Calculated properties

TaNbMo12 [R-3], under biaxial strain of +0.75% in the (0001) plane | GGA-PBEsol | volume 15.7 Å³ per atom
Ge3C2 [I-4m2], pressure: 4 GPa | GFN1-xTB (tight binding) | volume 14.5 Å³ per atom
TiTaNbMo6 [P312], under biaxial strain of -0.75% in the (0001) plane | MACE-MPA-0 (machine-learned potential) | volume 16.2 Å³ per atom
Au2AgPd7Sn2 [Cm] | GGA-PBEsol | volume 16.0 Å³ per atom
MnCoNi2 [Pmmm] | MACE-MPA-0 (machine-learned potential) | volume 11.4 Å³ per atom
Ni3Ag [Pmm2] | WC | volume 12.2 Å³ per atom
TiIrCoPt [F-43m] | r2SCAN meta-GGA | volume 14.4 Å³ per atom
Hf2Ti2SnS10 [C2/m], at 2 GPa | CHGNet 0.3.0+D3(BJ) (machine-learned potential) | volume 19.4 Å³ per atom
Au2ScInS4 [P2221] | HSE06 hybrid DFT | volume 24.8 Å³ per atom
RhCuF6 [C2/m], C2/m chemical order, 33% hetero-pairs | rVV10 | volume 12.7 Å³ per atom
Cd4SSe2Te [R3m] | GGA-PBEsol | volume 28.8 Å³ per atom
PdAgCuO4 [Imma], under biaxial strain of -1% in the (001) plane | GGA-PBEsol | volume 11.6 Å³ per atom